DFT results

Ru (0001), bare, reaction HfCp2Cl2 → C10H9Cl2Hf* + H* (by C-H scission; HfCp2Cl2 = dichlorobis(cyclopentadienyl)hafnium) at a full inhibitor layer of acetylacetone (enol) (bound by Hacac → C5H7O2* + ½ H2; 2.5 per nm²), less one molecule per cell,, 1.57 nm² supercell by r2SCAN+rVV10 → atoms-in-molecules (AIM) charge of the reacting Ru atom at the transition state 0.11 e, atoms-in-molecules (AIM) charge of the reacting C atom at the transition state -0.21 e, atoms-in-molecules (AIM) charge of the reacting H atom at the transition state -0.01 e